| Compound | Symmetry | System | Theory | Remark | Result |
|---|---|---|---|---|---|
| baddeleyite (zirconium oxide) | - | Y substitutional on Zr, charge +1, spin 1, about C1 symmetry, nucleus: O with 2 Zr at 2.12 to 2.14 Å, 1 O at 2.26 Å and 1 Y at 2.26 Å, 2.65 Å from the atom with the most spin | r2SCAN on HSE06 geometries | a lower, rearranged state exists; in a test radical the isotropic part was over 25% off the all-electron value | isotropic ¹⁷O hyperfine coupling a -41.9 MHz; axial ¹⁷O hyperfine coupling b (A∥ = a + 2b) -35.0 MHz |
| α-aluminium oxide | - | Ca–C defect pair (Ca_Al–C_Al), charge -3, spin 1/2, about C1 symmetry, nucleus: O with 1 C at 1.46 Å and 3 Al at 1.88 to 2.07 Å, 1.46 Å from the atom with the most spin | PBEsol on HSE06 geometries | - | isotropic ¹⁷O hyperfine coupling a -11.7 MHz; axial ¹⁷O hyperfine coupling b (A∥ = a + 2b) -9.05 MHz; quadrupole coupling eQVzz/h of ¹⁷O -5.94 MHz; net spin on the atom (in its Voronoi cell) 0.054 electrons |
| HfO2 | Pca21 | Ti on Hf's site next to interstitial O, charge +1, spin 1/2, about C1 symmetry, nucleus: O with 1 O at 1.31 Å, 1 Ti at 2.16 Å and 1 Hf at 2.22 Å, part of the defect and with the most spin | r2SCAN on HSE06 geometries | this charge is never the stable one; the electron may be partly the host's own; in a test radical the isotropic part was over 25% off the all-electron value | isotropic ¹⁷O hyperfine coupling a -62.2 MHz; axial ¹⁷O hyperfine coupling b (A∥ = a + 2b) -82.7 MHz |
| zinc-blende gallium(III) phosphide | - | Zn–O defect pair (Zn_Ga–O_P), charge -1, spin 1/2, about Cs symmetry, nucleus: O with 2 Ga at 1.94 Å and 1 Zn at 2.12 Å, part of the defect, 2.75 Å from the atom with the most spin | DD-PBE0 on HSE06 geometries | this charge is never the stable one | isotropic ¹⁷O hyperfine coupling a -179 MHz; axial ¹⁷O hyperfine coupling b (A∥ = a + 2b) -8.10 MHz; quadrupole coupling eQVzz/h of ¹⁷O 5.11 MHz; net spin on the atom (in its Voronoi cell) 0.101 electrons |
| bixbyite indium sesquioxide | - | Se substitutional on O, charge +1, spin 1/2, about C1 symmetry, nucleus: O with 4 In at 2.13 to 2.27 Å, 3.19 Å from the atom with the most spin | r2SCAN on HSE06 geometries | this charge is never the stable one; in a test radical the isotropic part was over 25% off the all-electron value | isotropic ¹⁷O hyperfine coupling a -25.0 MHz; axial ¹⁷O hyperfine coupling b (A∥ = a + 2b) -9.57 MHz |
| alpha-quartz GeO2 | P3121 | Al on Ge's site next to F on O's site, charge -1, spin 1/2, about C1 symmetry, nucleus: O with 2 Ge at 1.73 to 1.79 Å, 1.79 Å from the atom with the most spin, the higher in isotropic coupling's size of 2 such | DD-PBE0 on HSE06 geometries | this charge is never the stable one | isotropic ¹⁷O hyperfine coupling a -102 MHz; axial ¹⁷O hyperfine coupling b (A∥ = a + 2b) -22.6 MHz; quadrupole coupling eQVzz/h of ¹⁷O -6.65 MHz; net spin on the atom (in its Voronoi cell) 0.135 electrons |
| β-Ga2O3 | C2/m | Fe on Ga's site next to S on O's site, charge 0, spin 5/2, on the O site with 3 Ga at a mean 1.91 Å and the Ga site with 6 O at a mean 2.00 Å, about C1 symmetry, nucleus: O with 3 Ga at 1.88 to 2.10 Å and 1 Fe at 2.10 Å, 2.1 Å from the atom with the most spin | DD-PBE0 on HSE06 geometries | - | isotropic ¹⁷O hyperfine coupling a -10.4 MHz; axial ¹⁷O hyperfine coupling b (A∥ = a + 2b) -3.14 MHz; quadrupole coupling eQVzz/h of ¹⁷O -2.74 MHz; net spin on the atom (in its Voronoi cell) 0.084 electrons |
| wurtzite ZnO | P63mc | Te on O's site, charge +1, spin 1/2, about C1 symmetry, nucleus: O with 4 Zn at 1.95 to 2.01 Å, 3.18 Å from the atom with the most spin | DD-PBE0 on HSE06 geometries | - | isotropic ¹⁷O hyperfine coupling a -27.4 MHz; axial ¹⁷O hyperfine coupling b (A∥ = a + 2b) -14.2 MHz; quadrupole coupling eQVzz/h of ¹⁷O -1.34 MHz; net spin on the atom (in its Voronoi cell) 0.088 electrons |
| HfZrO4 | Pc | La on Hf's site next to Ta on Hf's site, polar orthorhombic phase, Hf and Zr in alternate (001) planes, charge +1, spin 1/2, about C1 symmetry, nucleus: O with 1 O at 2.08 Å, 1 Hf at 2.10 Å, 1 Zr at 2.10 Å and 1 La at 2.32 Å, with the most spin | DD-PBE0 on HSE06 geometries | a lower, rearranged state exists | isotropic ¹⁷O hyperfine coupling a -54.6 MHz; axial ¹⁷O hyperfine coupling b (A∥ = a + 2b) -84.3 MHz; quadrupole coupling eQVzz/h of ¹⁷O -8.70 MHz; net spin on the atom (in its Voronoi cell) 0.513 electrons |
| periclase (magnesia) | - | Ti–B defect pair (Ti_Mg–B_Mg), charge +1, spin 1, about C1 symmetry, nucleus: O with 5 Mg at 2.09 to 2.13 Å and 1 Ti at 2.13 Å, 2.13 Å from the atom with the most spin | PBEsol on HSE06 geometries | - | isotropic ¹⁷O hyperfine coupling a -0.45 MHz; axial ¹⁷O hyperfine coupling b (A∥ = a + 2b) -2.54 MHz; quadrupole coupling eQVzz/h of ¹⁷O 0.69 MHz; net spin on the atom (in its Voronoi cell) 0.040 electrons |
| antiferrodistortive strontium titanium oxide | - | Ir substitutional on Ti, charge +2, spin 3/2, about C1 symmetry, nucleus: O with 2 Ti at 1.87 to 2.05 Å and 2 Sr at 2.67 to 2.69 Å, 4.28 Å from the atom with the most spin, mean of 2 alike | PBEsol on HSE06 geometries | some of the distortion may be the host's own | isotropic ¹⁷O hyperfine coupling a -0.40 MHz; axial ¹⁷O hyperfine coupling b (A∥ = a + 2b) -0.85 MHz; quadrupole coupling eQVzz/h of ¹⁷O -0.56 MHz; net spin on the atom (in its Voronoi cell) 0.015 electrons |
| rutile (titania) | - | H–Al defect pair (H_i–Al_Ti), charge -1, spin 1/2, about C1 symmetry, nucleus: O with 3 Ti at 1.88 to 2.03 Å, 2.03 Å from the atom with the most spin | r2SCAN on HSE06 geometries | in a test radical the isotropic part was over 25% off the all-electron value | isotropic ¹⁷O hyperfine coupling a 3.39 MHz; axial ¹⁷O hyperfine coupling b (A∥ = a + 2b) -1.85 MHz |
| α-quartz silicon dioxide | - | Li–Al defect pair (Li_i–Al_Si), charge -1, spin 1/2, about C1 symmetry, nucleus: O with 2 Si at 1.60 to 1.63 Å, 3.63 Å from the atom with the most spin | DD-PBE0 on HSE06 geometries | this charge is never the stable one | isotropic ¹⁷O hyperfine coupling a -26.8 MHz; axial ¹⁷O hyperfine coupling b (A∥ = a + 2b) -4.16 MHz; quadrupole coupling eQVzz/h of ¹⁷O -5.44 MHz; net spin on the atom (in its Voronoi cell) 0.034 electrons |
| HfSiO4 | I41/amd | Ti on Hf's site, charge +1, spin 1/2, about C1 symmetry, nucleus: O with 1 Si at 1.65 Å, 1 Ti at 2.08 Å and 1 Hf at 2.32 Å, 2.63 Å from the atom with the most spin | PBEsol on HSE06 geometries | - | isotropic ¹⁷O hyperfine coupling a -5.09 MHz; axial ¹⁷O hyperfine coupling b (A∥ = a + 2b) -4.19 MHz; quadrupole coupling eQVzz/h of ¹⁷O 3.63 MHz; net spin on the atom (in its Voronoi cell) 0.026 electrons |
| zircon (ZrSiO4) | - | H–H defect pair (H_i–H_i), charge -1, spin 1/2, about C1 symmetry, nucleus: O with 1 Si at 1.61 Å and 2 Zr at 2.22 to 2.23 Å, 2.23 Å from the atom with the most spin | r2SCAN on HSE06 geometries | this charge is never the stable one; in a test radical the isotropic part was over 25% off the all-electron value | isotropic ¹⁷O hyperfine coupling a 0.66 MHz; axial ¹⁷O hyperfine coupling b (A∥ = a + 2b) -0.71 MHz |